We ran PBEsol on ordered In₀.₅Ga₀.₅As₀.₇₅P₀.₂₅ in P3m1 ((10-10)-plane biaxial strain: +2%) and found that its ΔE vs. the undeformed cell is 7.177 meV per atom and its average in-plane stress (tensile positive) is 2.401 GPa. When In4GaAlP6 in Pm (+3% uniaxial strain along [100]) is calculated with PBE, the ΔE vs. the undeformed cell is 6.384 meV per atom and the uniaxial stress (+ tensile, − compressive) is 2.825 GPa. We ran EAM (force field) on ordered W₀.₅Mo₀.₅ in Cmme ((001)-plane biaxial strain: +1.5%) and found that its ΔE vs. the undeformed cell is 10.71 meV per atom and its average in-plane stress (tensile positive) is 7.043 GPa. When ordered CdS₀.₅Se₀.₅ in P3m1 ((0001)-plane biaxial strain: -1.2%) is calculated with PBE, the ΔE vs. the undeformed cell is 2.438 meV per atom and the average in-plane stress (tensile positive) is -1.017 GPa. We ran vdW-DF-cx on monoclinic InSe ((001)-plane biaxial strain: +3.6%) and found that its ΔE vs. the undeformed cell is 14.99 meV per atom and its average in-plane stress (tensile positive) is 2.535 GPa. We ran non-SCC DFTB+LJ (tight binding) on a nanosheet of MoS₂ (molybdenum sulfide) (+4% in-plane biaxial strain) and found that its ΔE vs. the undeformed cell is 65.66 meV per atom and its average in-plane stress (tensile positive) is 8.034 N/m. When MgCuSe2 in P3m1 (+4.5% shear strain between [11-20] and [0001]) is calculated with PW91 (remark: doubtful: it includes the strain energy of another functional's geometry), the ΔE vs. the undeformed cell is 1.116 meV per atom. When w-BN in P6₃mc ((10-10)-plane biaxial strain: -0.8%) is calculated with r²SCAN+D3(BJ)-ATM, the ΔE vs. the undeformed cell is 2.558 meV per atom and the average in-plane stress (tensile positive) is -8.867 GPa. We ran MACE-MPA-0 (machine-learned potential) on CaMgPt6O8 in Pm-3 (+3% biaxial strain in the (110) plane, other dimensions held) and found that its ΔE vs. the undeformed cell is 25.78 meV per atom and its average in-plane stress (tensile positive) is 10.73 GPa. When T2-B₂SiV₅ (-2% uniaxial strain parallel to [110]) is calculated with PET-OMAD-S (machine-learned potential), the ΔE vs. the undeformed cell is 5.313 meV per atom and the uniaxial stress (+ tensile, − compressive) is -7.868 GPa. We ran MEAM (force field) on the Mn-Fe-Ni compound MnFe₂Ni₃ in Pmmm ((100)-plane biaxial strain: -2.4%) and found that its ΔE vs. the undeformed cell is 13.82 meV per atom and its average in-plane stress (tensile positive) is -8.110 GPa. When Ge2OF2 in C2/m (-0.5% biaxial strain in the (001) plane) is calculated with vdW-DF-cx, the ΔE vs. the undeformed cell is 0.088 meV per atom and the average in-plane stress (tensile positive) is -0.197 GPa. We ran EAM (force field) on the Co-Ni-Ag compound Co₂NiAg in P3m1 (+0.5% uniaxial strain parallel to [0001]) and found that its ΔE vs. the undeformed cell is 0.187 meV per atom and its uniaxial stress (+ tensile, − compressive) is 0.926 GPa. We ran PET-OMAD-S+D3(BJ) (machine-learned potential) on H₂O₃Si₂ in R-3 (-1.2% uniaxial strain parallel to [0001]) and found that its ΔE vs. the undeformed cell is 0.089 meV per atom and its uniaxial stress (+ tensile, − compressive) is -0.230 GPa. When HfTi₆N₇ (hafnium titanium nitride) in C2/m (-1.6% uniaxial strain parallel to [001]) is calculated with GFN1-xTB (tight binding), the ΔE vs. the undeformed cell is 1.911 meV per atom and the uniaxial stress (+ tensile, − compressive) is -4.444 GPa. We ran rev-vdW-DF2 on ordered NbS₁.₂₅Se₀.₇₅ in P3m1 ((0001)-plane biaxial strain: +1%) and found that its ΔE vs. the undeformed cell is 2.881 meV per atom and its average in-plane stress (tensile positive) is 2.088 GPa.